At the PBEsol on HSE06 geometries level, interstitial Ti in monoclinic HfO2 [P21/c] (charge +3, spin 1/2, about C1 symmetry, nucleus: Hf with 7 O at 2.02 to 2.28 Å, 3.44 Å from the atom with the most spin) (remark: hardly checked against measurements for such a metal; the isotropic part lacks core polarization) shows an isotropic hyperfine coupling constant of ¹⁷⁷Hf of 6.73 MHz and an axial part (A∥ − A_iso)/2 of the ¹⁷⁷Hf hyperfine tensor of 0.37 MHz. According to DD-PBE0 on HSE06 geometries, Si on Hf's site in HfSiO4 [I41/amd] (charge +1, spin 1/2, about C1 symmetry, nucleus: Hf with 8 O at 2.06 to 2.52 Å, 2.15 Å from the atom with the most spin) (remark: a lower, rearranged state exists; the isotropic part lacks core polarization) has an isotropic hyperfine coupling constant of ¹⁷⁷Hf of -16.0 MHz and an axial part (A∥ − A_iso)/2 of the ¹⁷⁷Hf hyperfine tensor of 0.32 MHz.